Calculated properties

InSiTe3 (R-3) was studied in G₀W₀@r²SCAN, where its calculated Eg^QP (G₀W₀) equals 1.43 eV.
half-Heusler LiInGe (F-43m) was studied in r²SCAN+rVV10, where its volume per atom equals 20.8 Å^3/atom.
Zr5O2 (C2/c) was studied in r2SCAN meta-GGA, where its incompressibility equals 151 GPa.
Within HSE06 hybrid DFT, BiInO4 (Cmmm) is found to have a magnetic moment per atom of 0.00 Bohr magnetons per atom.
Interstitial S in Hf5Si3N (P63/mcm) was studied in r2SCAN meta-GGA (remark: with one N atom pushed out of its site, with the framework broken), where its binding energy Eb of one inserted S atom equals -0.88 eV.
PdMo7Se16 (P1) was studied in r²SCAN+rVV10, where its volume per atom equals 21.0 Å^3/atom.
Within r2SCAN meta-GGA, ordered Sn0.75Ge0.25 (P-4m2) is found to have a rigidity modulus of 29 GPa and a Young's modulus of elasticity of 73 GPa.
Within HSE06+D3, InSb2S4I (C2/m) is found to have a ΔHf of -0.44 eV per atom.
MgCoO2 (P21/m) was studied in r²SCAN+U+rVV10, where its ΔHf equals -2.13 eV per atom.
A Pb dopant on a Ga site (PbGa) in Ga27As26N (P1) was studied in the study of a defect in HSE06 (with r²SCAN's lattice and size correction), where its EC − ED (HSE06) equals 0.42 eV, its acceptor transition level of the defect above the valence band maximum (HSE06) equals 0.84 eV and its ionisation energy of the defect's deepest level with respect to the nearer band edge (HSE06) equals 0.42 eV.
AgIn(210) (Pnma) was studied in r2SCAN meta-GGA, where its work function φ equals 4.17 eV.
Within r2SCAN meta-GGA, Ca2ScPt7As3 (I-4m2) is found to have an incompressibility of 143 GPa.
Fr3Sb2Cl9 (Pnma) was studied in HSE06 hybrid DFT, where its calculated bandgap energy equals 2.99 eV.
Within r²SCAN+rVV10, KBiO2 (C2/c) is found to have a magnetic moment per atom of 0.00 Bohr magnetons per atom.
In the lab, PrScO3 (Pnma) shows a density of 5.965 g/cm³ (perovskite, from unit-cell volume). praseodymium scandate (Pnma) was studied in r2SCAN meta-GGA, where its ρ equals 5.91 g/cc and its energy relative to competing phases equals -60 meV/atom.
Within r²SCAN+rVV10, Sc2BiTe (P63/mmc) (spin polarization neglected) is found to have a volume per atom of 26.1 Å^3/atom.